| compound | symmetry | system | method | d$_{min}$(S-Cu) [Å] | displacement of S from the ideal lattice site [Å] |
|---|---|---|---|---|---|
| Cu | Fm-3m | Mg-S pair (Mg on Cu's site and S on Cu's site), 108-site supercell, 3.48 Å apart, on lattice sites 3.57 Å apart, sharing 4 host neighbours | DFT (r2SCAN) | 2.49 | 0.12 |